Computed values

PBEsol ΔSCF on r2SCAN+rVV10 geometries run on SiO2(101) (α-cristobalite, OSiMe3: 2.4 nm⁻², OH: 2.4 nm⁻²), Br atom (bonded to Hf; accepting an H bond from O; one of 4 alike) of intact adsorbed HfBr4, adsorbed at an areal density of 0.61/nm² (remark: its lab check passed, but had no case like this; one of several forms of this termination) finished: Br 3d5/2 binding energy (referenced to the vacuum level of the adsorbate-free surface, calibrated to one measured line) = 74.30 eV
PBEsol ΔSCF on r2SCAN+rVV10 geometries run on HfO2 (amorphous, 6.7 surface OH per nm²), Br atom (bonded to Hf; accepting an H bond from O; one of 3 alike) of intact adsorbed HfBr4, adsorbed at an areal density of 0.84/nm² (remark: its lab check passed, but had no case like this; one small patch, and a learned potential made the glass) finished: Br 3d5/2 binding energy (referenced to the vacuum level of the adsorbate-free surface, calibrated to one measured line) = 73.24 eV
HSE06 ΔSCF on r2SCAN+rVV10 geometries run on clean AlN(10-10) surface, Br atom (bonded to Al of the surface) of reacted HBr (split into Br (on Al) and H (on N)), adsorbed at an areal density of 1.08/nm² (remark: its lab check passed, but had no case like this; other products may be lower) finished: Br 3d5/2 binding energy (referenced to the vacuum level of the adsorbate-free surface, calibrated to one measured line) = 73.60 eV
PBEsol ΔSCF on r2SCAN+rVV10 geometries run on bare Cu(111) slab, Br atom (bonded to 3 Cu of the surface; one of 2 alike) of reacted SnBr4 (split into Br2Sn (on Cu) and 2 × Br (on Cu)), adsorbed at an areal density of 1.14/nm² (remark: its lab check passed, but had no case like this; other products may be lower) finished: Br 3d5/2 core-level binding energy relative to E_F (calibrated against one experimental peak) = 68.78 eV
r2SCAN ΔSCF on r2SCAN+rVV10 geometries run on clean RuAl(110) surface, Br atom (in Br3Ti; bonded to Ti, and to Ru of the surface; one of 3 alike) of reacted TiBr4 (split into Br3Ti (on Al and Ru) and Br (on Ru)), adsorbed at an areal density of 1.00/nm² (remark: its lab check passed, but had no case like this; other products may be lower) finished: Br 3d5/2 core-level binding energy relative to E_F (calibrated against one experimental peak) = 69.10 eV
HSE06 ΔSCF on r2SCAN+rVV10 geometries run on β-Si3N4(0001) surface with 6.0 NH2 and 6.0 NH groups per nm², Br atom (in Br3Hf; bonded to Hf; accepting an H bond from N; one of 3 alike) of the adsorbed product of the step N-H* + HfBr4 → N-HfBr3* + HBr, adsorbed at an areal density of 0.67/nm² (remark: its lab check passed, but had no case like this; the product may have lower forms) finished: Br 3d5/2 binding energy (referenced to the vacuum level of the adsorbate-free surface, calibrated to one measured line) = 72.03 eV
PBEsol ΔSCF on r2SCAN+rVV10 geometries run on Cl/Si(100)-(2×1) (1 ML, one Cl per dimer atom), Br atom (bonded to Si of the surface) of reacted HfBr4 (split into Br3ClHf (with Cl from the slab, with no bond to the surface) and Br (on Si)), adsorbed at an areal density of 0.85/nm² (remark: its lab check passed, but had no case like this; other products may be lower) finished: Br 3d5/2 binding energy (referenced to the vacuum level of the adsorbate-free surface, calibrated to one measured line) = 74.59 eV
r2SCAN ΔSCF on r2SCAN+rVV10 geometries run on Ru(0001) surface with a 1/4 ML p(2×2) oxygen adlayer in hcp hollow sites, Br atom (in Br2Si; bonded to Si) of reacted SiBr4 (split into Br2Si (on O and Ru) and 2 × Br (on Ru)), adsorbed at an areal density of 0.99/nm² (remark: its lab check passed, but had no case like this; other products may be lower) finished: Br 3d5/2 core-level binding energy relative to E_F (calibrated against one experimental peak) = 68.74 eV
PBEsol ΔSCF on r2SCAN+rVV10 geometries run on clean GaAs(110) surface, Br atom (bonded to Ga of the surface) of reacted HBr (split into Br (on Ga) and H (on As)), adsorbed at an areal density of 0.74/nm² (remark: its lab check passed, but had no case like this; other products may be lower) finished: Br 3d5/2 binding energy (referenced to the vacuum level of the adsorbate-free surface, calibrated to one measured line) = 73.09 eV
PBEsol ΔSCF on r2SCAN+rVV10 geometries run on hydroxylated monoclinic ZrO2(-111), with 4.5 bridging OH per nm², Br atom (bonded to Zr of the surface; accepting 2 H bonds from O) of reacted HBr (split into Br (on Zr) and H (on O)), coverage 0.75 per nm² (remark: its lab check passed, but had no case like this; other products may be lower) finished: Br 3d5/2 binding energy (referenced to the vacuum level of the adsorbate-free surface, calibrated to one measured line) = 73.30 eV